Calculated properties

| Crystal | Symmetry | Case | Functional | Remark | Result |
|---|---|---|---|---|---|
| Cd$_{3}$Mg$_{4}$Te$_{8}$Zn | C2 | - | r2SCAN | - | CBM effective mass 0.16 m_e |
| CaGa$_{2}$Sr | Amm2 | - | vdW-DF3-opt1 | - | density of states within about 0.2 eV of the Fermi energy 0.550 states/eV per atom; avg. Fermi velocity v$_{F}$ 4.637 10⁵ m/s |
| Pd$_{8}$PtSn$_{2}$ | Immm | (001)-oriented surface, 17.8 Å thick film | HISS | doubtful: it includes the strain energy of another functional's geometry | specific surface energy 1.47 J/m² |
| AuGaHf$_{4}$N$_{2}$ | P$\bar{6}$m2 | - | r2SCAN+SOC | - | density of states within about 0.2 eV of the Fermi energy 0.317 states/eV per atom |
| Al$_{2}$La$_{3}$Mg | P4/mmm | (110)-oriented surface, 7.9 Å thick film | r2SCAN+SOC | - | work function 3.15 eV |
| Ag2Au6Al | Immm | - | EAM (force field) | - | cell volume per atom 16.8 Å³ per atom |
| FeIrPt6 | C2/m | Co substituting for Fe, 1 in 4 | BLYP | - | density of states within about 0.4 eV of the Fermi energy 1.010 states/eV per atom; spin polarization around the Fermi energy -2.36 %; net spin magnetic moment per cell 16.7 μB; maximum local spin moment 3.113 μB |
| scheelite-type BaWO4 | I41/a | Ru substituting for W, 1 in 4 | r2SCAN+rVV10 | - | calculated largest gap near E$_{F}$ 1.698 eV; calculated energy gap between occupied and unoccupied states 1.229 eV |
| Al$_{3}$InP$_{2}$Sb$_{2}$ | P3m1 | (11$\bar{2}$0)-oriented surface, 4.2 Å thick film | HSE06 | - | specific surface energy 0.49 J/m² |
| Cs$_{2}$F$_{5}$Hg | P4/mmm | Al$_{\mathrm{Hg}}$ defect, substitution level 1/4 | r2SCAN | - | lattice parameter along the a axis 6.436 Å; c-axis lattice parameter 4.404 Å; mean distance between the dopant and its 6 nearest neighbours 1.827 Å; atomic volume change ΔΩ/Ω$_{0}$ -2.355 % |
| K2IrBr6 | Fm-3m | (111) surface, 17.6 Å film | r2SCAN+SOC | doubtful: it includes the strain energy of another functional's geometry | specific surface energy 0.09 J/m² |
| AgAu$_{2}$Sr$_{5}$ | Fmmm | In$_{\mathrm{Au}}$ defect, substitution level 1/8 | HSE06 | - | energy of substitution 0.91 eV |